DFT results

Q: What does HSE06 give for Cu-site Mg neighboring O-site N in cuprite (cuprous oxide) (remark: Mg_Cu–N_O(+1) has rearranged away from the named sites; shallow levels aren't counted)?
A: The highest stable charge state is 1 e.

Task: estimate the HSE06 result for P-site C neighboring P-site C in zinc-blende indium phosphide.
Answer: (−2/+2) level relative to the valence band maximum 0.81 eV and (−2/+2) level's depth below the conduction band minimum 0.54 eV

Q: What does r2SCAN give for the (11-1) face of monoclinic ordered Hf<sub>0.5</sub>Zr<sub>0.5</sub>O<sub>2</sub> in P2<sub>1</sub>/c, #14 (outermost layer O, subsurface HfZrO<sub>2</sub>)?
A: The E<sub>surf</sub> is 1.19 J/m².

Task: estimate the r²SCAN with HSE06 band edges result for a P vacancy defect in CuAu-ordered In<sub>0.5</sub>Ga<sub>0.5</sub>P in P-4m2, #115.
Answer: no. of unpaired electrons for defect charge +1 0.00, no. of unpaired electrons for defect charge 0 1, no. of unpaired electrons for defect charge -1 0.00 and no. of unpaired electrons for defect charge -2 1